First-principles data

At the LDA level, Mn3FeCo4 in Pmm2 (remark: doubtful: it includes the strain energy of another functional's geometry) shows an energy of mixing from Mn3Fe5 and Mn3Co5 in the Pmm2 structure of -9.994 meV/atom.
At the mBEEF level, Bi2Sb2STe5 in P2/m, no. 10 (remark: doubtful: it includes the strain energy of another functional's geometry) shows a formation energy of -0.15 eV per atom.
According to r2SCAN, the (11-20) surface of V2RhC in R3m (8.5 Å film) has a surface energy of 2.97 J/m².
According to MEAM (force field), Nb(111) surface in Fd-3m, no. 227 (11.0 Å slab) has a surface energy of 2.15 J/m². Experiment gives Nb (Im-3m) a mean surface energy of 2.21 J/m² (at melting point, in vacuum, zero creep).
According to r²SCAN+D4, a Hg substitutional on Na in AgNaF2 in R-3m, no. 166 (1 out of 7) (remark: doubtful) has a net spin moment of the cell of 0.481 μB and a largest spin moment on one atom of 0.103 μB.
At the N12 level, a Pt substitutional on Cu (6-fold site) in FeCuSe2 in P-42m, no. 111 (1 out of 8) (remark: doubtful) shows a net spin moment of the cell of 0.000 μB and a largest spin moment on one atom of 2.824 μB.
According to r2SCAN, an Al substitutional on vanadium in V2CaO5 in Pmmn, no. 59 (1 out of 8) has a lattice constant a of 3.543 Å, a lattice constant b of 11.29 Å, a lattice constant c of 4.935 Å, a mean distance from the doped site to its nearest neighbour of 1.712 Å and a change in volume per atom of -0.842 %.
According to rVV10, a Cl substitutional on S (site 2 of 7) in Sn3TiS7Te in P3m1, no. 156 (1 out of 21) has a substitution energy of -0.36 eV.